DFT results

Calculations on Bi₄Pd₄Ba₃ [Pmmm] with r2SCAN+rVV10 yield a Ba 5p PDOS per atom integrated over occupied states of 6.0, a centre of gravity of the occupied Ba 5p states with respect to the Fermi energy of -13.65 eV, a Pd 4d PDOS per atom integrated over occupied states of 9.5, a centre of gravity of the occupied Pd 4d states with respect to the Fermi energy of -2.57 eV, a Bi 6s PDOS per atom integrated over occupied states of 1.8 and a centre of gravity of the occupied Bi 6s states with respect to the Fermi energy of -10.95 eV.
With DFT-r2SCAN, we obtain for Ba2Zn4Ge3Bi [P-4m2] a Ba-5d N(EF) per eV per Ba atom of 0.11, a Zn-3d N(EF) per eV per Zn atom of 0.007, a Ge-4s N(EF) per eV per Ge atom of 0.019, a Ge-4p N(EF) per eV per Ge atom of 0.34, a Bi-6s N(EF) per eV per Bi atom of 0.034 and a Bi-6p N(EF) per eV per Bi atom of 0.27.
Calculations on AlOsNbLi [F4̄3m] with DFT-r2SCAN yield a free-carrier plasma frequency of 4.88 eV, a vF,rms of 4.47 ×10⁵ m/s and a figure of merit ρ0λ of 9.49 ×10⁻¹⁶ Ω m².
Calculations on ZnAu₂Y₆ [Immm] with DFT-r2SCAN yield an absorptive part of the interband relative permittivity at 0.5 eV of 67, an absorptive part of the interband relative permittivity at 0.75 eV of 51, an absorptive part of the interband relative permittivity at 1 eV of 38, an absorptive part of the interband relative permittivity at 1.25 eV of 29, an absorptive part of the interband relative permittivity at 1.5 eV of 24 and an absorptive part of the interband relative permittivity at 2 eV of 16.
With DFT-r2SCAN, we obtain for Au₃O₈C₂ [P2₁/c] a spacing between the uppermost valence band and the next one of like spin of 0.00 eV.
With r2SCAN+rVV10, we obtain for recoil-free γ-ray resonance absorption by antimony-121 in RbSbCl₄ [P2₁/c] an antimony isomer shift referenced to InSb of -7.03 mm/s, a Sb Mössbauer quadrupole coupling constant e²qQ of 9.18 mm/s, a zz component of the Sb electric-field-gradient tensor in its principal axis system of -20.9 ×10²¹ V/m² and an asymmetry parameter η of the Sb EFG tensor of 0.19.
With DFT-r2SCAN, we obtain for In₆CuNiBa₂ [R3̄m] an average Bader volume of Ba of 30.2 Å3, an average Bader volume of Ni of 16.4 Å3, an average Bader volume of Cu of 19.4 Å3 and an average Bader volume of In of 28.7 Å3.
With DFT-r2SCAN, we obtain for BeAg₂SiSe₄ [I4̄] a Pugh ratio (K/G) of 3.25, a speed of longitudinal sound waves of 4.06 km/s, a transverse elastic wave velocity vt of 1.90 km/s, an average acoustic velocity of 2.14 km/s, a Debye temperature θD of 226 K and a glass limit of κ_lat of 0.55 W/mK.
Calculations on ZnY₄ [C2/m] with DFT-r2SCAN yield a density of states at the Fermi energy of 0.82 per eV per atom.
With DFT-r2SCAN, we obtain for Pd4AuGa [Cmmm] a real part of the dielectric function at 633 nm of -9.3 and an ε2 at 633 nm of 15.
With r2SCAN+rVV10, we obtain for PdGeSeS₂ [C2/m] a VB1–VB2 splitting of 0.10 eV.
Calculations on Heusler SnTiRu₂ [Fm3̄m] with DFT-r2SCAN yield an average volume per atom of 15 Å^3/atom.
Calculations on CuFeAlS4 [P4122] with DFT-r2SCAN yield a total magnetic moment per atom of 0.0 μB/atom.
Calculations on ordered SnTe₀.₈S₀.₂ [R3m] with r2SCAN+rVV10 yield a volumetric mass density of 6.27 g/cm^3.
With DFT-r2SCAN, we obtain for AlZnAsSe [R3m] an Al quadrupolar coupling constant CQ (absolute value) of 5.71 MHz, a highest zero-field quadrupole resonance frequency of the Al nuclei of 1.71 MHz, a zz component of the As electric-field-gradient tensor in its principal axis system of 0.125 ×10²¹ V/m², an asymmetry parameter η of the As EFG tensor of 0.00, an As quadrupolar coupling constant CQ (absolute value) of 0.939 MHz and a highest zero-field quadrupole resonance frequency of the As nuclei of 0.470 MHz.
With DFT-r2SCAN, we obtain for cotunnite-type ThO₂ an electron density-of-states effective mass of 1.8 mₑ, an electron effective density of states (Nc) at 300 K of 6.2e+19 cm^-3, a ΔE to next CB of 0.40 eV, a mh* of 1.8 mₑ, a valence band DOS mass of 2.2 mₑ and a Nv at 300 K of 8e+19 cm^-3.
With r2SCAN+rVV10, we obtain for AgCrO4 [P21/c] an Ag 4d PDOS per atom integrated over occupied states of 9.3, a VBM-referenced center of mass of the occupied Ag 4d partial DOS of -2.81 eV, a Cr 3d PDOS per atom integrated over occupied states of 3.9, a VBM-referenced center of mass of the occupied Cr 3d partial DOS of -4.16 eV, an O 2p PDOS per atom integrated over occupied states of 4.7 and a VBM-referenced center of mass of the occupied O 2p partial DOS of -3.00 eV.
With DFT-r2SCAN, we obtain for HfSi₂ [Fddd] a mean net atomic charge of Hf from Bader analysis of 1.39 e and a mean net atomic charge of Si from Bader analysis of -0.69 e.
Calculations on Ba3AuIn3Ge2 [P-62m] with DFT-r2SCAN yield a hyperbolic window width of 0.00 eV and a mean imaginary dielectric constant ε₂ due to interband transitions at wavelengths of 800 to 2500 nm of 31.
Calculations on C₈H₁₅N₅O₈ [P1̄] with r2SCAN+rVV10 yield an electron eff. mass (12° off the (100) normal) of 3.2 mₑ, a conduction-band effective mass at 13° to the b direction of 8.7 mₑ and an electron effective mass in a direction tilted 11 degrees from the perpendicular to the ab plane of 34 mₑ.
With r2SCAN+rVV10, we obtain for C6H2BrF3 [Pc] a conduction-band effective mass of 6.60 mₑ.
Calculations on Nb3P6TeO24 [R3] with DFT-r2SCAN yield a mean net atomic charge of Nb from Bader analysis of 2.92 e, a mean net atomic charge of P from Bader analysis of 3.91 e, a mean net atomic charge of Te from Bader analysis of 2.70 e and a mean net atomic charge of O from Bader analysis of -1.45 e.
Calculations on Co₂GdGe₂ [I4/mmm] with DFT-r2SCAN yield a largest local spin moment inside an integration sphere of 7.13 Bohr magnetons.
With DFT-r2SCAN, we obtain for Zn₅Ba₂Si₃ [P4mm] a ΔEf of -0.3 eV atom⁻¹.